Pt4In4Al (R-3m) by r2SCAN, from the optical spectrum -> plasma energy of the free electrons 6.43 eV
NbOBr2 (P-1), gap: HSE06, wavelength: 589, thickness: 500 by r2SCAN with independent particles and HSE06's gap -> electronic permittivity by independent particles 5.73